Computed values

## triclinic CoIr₃O₁₂Sr₄ (P1̄)
r2SCAN+U results
elastic tensor component C45: 1.2 GPa
elastic tensor component C56: 3.8 GPa

## tetragonal AuMnZr₂ (P4/mmm)
r²SCAN results
principal component of the electric field gradient at the gold site: -22.5 ×10²¹ V/m²
EFG asymmetry parameter η at the Au site: 0.00
Au quadrupolar coupling constant CQ (absolute value): 298 MHz
highest Au NQR frequency: 149 MHz